compound	system	method	remark	energy of the activated complex relative to the reactant in the gas phase [eV]
bond cleavage in HCHO* yielding HCO* and H* on the (0001) facet of Ru after preadsorption of 1.9 C5H4Et per nm²	1.59 nm² of surface per periodic cell	RPBE//rev-vdW-DF2	any barrier to entering the layer is left out	-0.13
H abstraction from N2H4* forming NH2NH* and H* on Mo(110) functionalized with 2.3 acac per nm²	1.75 nm² cell, acac: acetylacetonate	optB88-vdW//rev-vdW-DF2	the same calculation in rev-vdW-DF2 missed its lab check on clean surfaces' barriers; the layer has a lower arrangement that the search missed; any barrier to entering the layer is left out	-0.79